DFT results

crystal, space group, system, method, remark, formation energy [eV]
La₃Au₂Ag₃, P6̄2m, "neutral Au-on-Ag antisite defect (AuAg), 24-atom supercell, referenced to the pure elements", PBEsol, -, -0.82
Mg₃Cd₂Zn₃O₈, P3m1, "neutral O-site vacancy (VO) (site 6 of 8), 64-atom supercell, referenced to the pure elements", MACE-MPA-0 (machine-learned potential), -, 4.27
Pd₃Ag₅, Cmmm, "neutral Pd-on-Ag antisite defect (PdAg) (site 3 of 3), supercell size: 32 atoms, chemical potential limit: Ag-rich", r2SCAN, -, 0.21
Pb₂SnS₂Te, P3m1, "neutral Sn-on-Pb antisite defect (SnPb) (site 2 of 4), 36-atom supercell, referenced to the pure elements", r2SCAN, "doubtful: the cells may differ in a second way, such as a distortion that only some of them made, so their differences needn't come from the stated change", 0.38
Cd₂HgSe₃, P2₁, "neutral Hg-site vacancy (VHg), 24-atom supercell, referenced to the pure elements", HSE06, doubtful: it includes the strain energy of another functional's geometry, 3.37
Sr₂Au₆AgZn, C2/m, "neutral native Zn interstitial (Znᵢ), 30-atom supercell, referenced to the pure elements", HSE06, doubtful: it includes the strain energy of another functional's geometry, -0.51
KAg2VO4, I-42m, "neutral V vacancy, 32-atom cell, from the pure elements", AM05, doubtful: it includes the strain energy of another functional's geometry, 12.86
NbWCr2, P4/mmm, "neutral Nb vacancy, 32-atom cell, from the pure elements", HSE06, doubtful: it includes the strain energy of another functional's geometry, 5.31
Ga₂Al₄AsSb₅, Pmm2, "neutral Li interstitial (Liᵢ), 24-atom supercell, referenced to the pure elements", HSE06, doubtful: it includes the strain energy of another functional's geometry, 0.42
InCuGa2O4, C2/m, "neutral Cu vacancy, 32-atom cell, from the pure elements", LDA, doubtful: it includes the strain energy of another functional's geometry, 0.35
WMo₃Se₃Te₅, P1, "neutral Te-site vacancy (VTe) (site 5 of 5), 24-atom supercell, referenced to the pure elements", HSE06, doubtful: it includes the strain energy of another functional's geometry, 2.85
Mg₇Al, I4/mmm, "neutral native Mg interstitial (Mgᵢ), supercell size: 40 atoms, chemical potential limit: Al-rich", vdW-DF-cx, doubtful: it includes the strain energy of another functional's geometry, 1.75
Mg₂Cd₅Se₂Te₅, Cm, "neutral Se-site vacancy (VSe) (next to 1 Cd and 3 Mg), 42-atom supercell, referenced to the pure elements", HSE06, doubtful: it includes the strain energy of another functional's geometry, 3.78
TiMo3Se7Te, P1, "neutral O interstitial, 24-atom cell, from the pure elements", HSE06, doubtful: it includes the strain energy of another functional's geometry, -1.10
BaAlSiF, P4/nmm, "neutral Ba-site vacancy (VBa), 32-atom supercell, referenced to the pure elements", WC, doubtful, 5.04
Ba3Pd4Au4, I-42m, "neutral H interstitial, 33-atom cell, from the pure elements", mBEEF, doubtful: it includes the strain energy of another functional's geometry, 0.06